- MnIr2Al4 [R-3m], (0001) surface, 13.4 Å film: PBEsol+SOC mean density of states in a window of roughly ±0.2 eV centred on E_F 0.465 states/eV per atom, maximum site-projected spin moment 3.046 Bohr magnetons, largest orbital moment magnitude on any atom 0.048 Bohr magnetons